Computed values

| Crystal | Space group | Case | Functional | Remark | Result |
|---|---|---|---|---|---|
| c-boron nitride | - | Cu substitutional on B, charge +1, spin 3/2, about Td symmetry, nucleus: N with 4 B at 1.55 to 1.57 Å, 3.97 Å from the atom with the most spin, mean of 12 alike | r2SCAN on HSE06 geometries | - | ¹⁴N quadrupole coupling constant e²qQ/h 0.22 MHz; Voronoi spin population of the atom 0.038 electrons |
| lanthanum-doped c-SrTiO3 (Pm-3m) (La on 6.25% of Sr sites, 1.0×10²¹ La atoms per cm³) | - | periodic charge-neutral doping, pristine r2SCAN lattice constants, SOC not included | LAK on r2SCAN geometries | the same calculation in HSE06 missed its lab check; forms that distort the whole host were lower | calculated bandgap shift upon doping, measured between the host-like band edges 0.117 eV |
| chlorine-terminated germanium (100) in the 2×1 reconstruction (one Cl at each end of every dimer) | - | recoil ejection of Ge from the surface, 0 K, 1.28 nm² cell, one trajectory: Ge kicked outward along the normal with 10.42 eV, 4 Ge-Ge bonds to the surface, 3.28 Å below the topmost atom | r2SCAN molecular dynamics | - | restoring force on the germanium atom at t = 283.16 fs 0.27 eV/Å |
| Ti2AlC | P6_3/mmc, no. 194 | Zr diffusing by the vacancy mechanism, occupying the Al lattice site, associated with a missing Al atom | PBEsol on r2SCAN geometries | not checked against measurements | Eb(solute–vacancy), with Eb > 0 for attraction 0.02 eV |
| clean Au(111) | - | ordered monolayer of the alcohol C8H18O (R-OH → RO* + ½ H2, R = octyl) | BEEF-vdW on rev-vdW-DF2 geometries | this kind of calculation missed its lab check; without the herringbone reconstruction | packing density with the lowest energy per molecule among 3.92, 4.58 and 5.49 4.58 molecules/nm² |
| rearranged, initially bare monoclinic ZrO2(001) surface in which 5.6 O atoms per nm² have each been replaced by 2 Br | - | reaction O(surface) + Br2(g) → 2 Br(surface) + 1/2 O2(g), cell area 1.07 nm² | r2SCAN+rVV10 | not checked against measurements; a rebuilt layer, which a real surface needn't reach | ΔEr averaged over coverage from 0 to this value 0.13 eV |
| HZO | Pc, no. 7 | pair made of a Ga substitutional on Hf and an Al substitutional on Hf, polar orthorhombic phase, Hf and Zr in alternate (001) planes, charge -1, spin 1/2, about C1 symmetry, nucleus: Zr with 7 O at 2.02 to 2.31 Å, 2.22 Å from the atom with the most spin | r2SCAN on HSE06 geometries | this charge is never the stable one; the isotropic part is numerically unsure by about 3 MHz; the isotropic part lacks core polarization; in a test radical the isotropic part was over 25% off the all-electron value | ⁹¹Zr isotropic hyperfine coupling constant 5.67 MHz |
| cubic Y2O3 | Ia-3 | Zr on Y's site next to Zr on Y's site, in its lowest form at each charge | r2SCAN meta-GGA | the pair may not be bound; not checked against measurements | (2+/0) defect level above the top of the valence band 4.06 eV; dε(+2/0)/dP, referenced to the VBM 13 meV/GPa; pressure coefficient of the (+2/0) transition level relative to the conduction band, as depth below the CBM 14 meV/GPa |